First-principles data

[r²SCAN+rVV10] Sc2NH (space group P3m1) (remark: the magnetic order is undecided): net spin moment = 0.2 Bohr magnetons per atom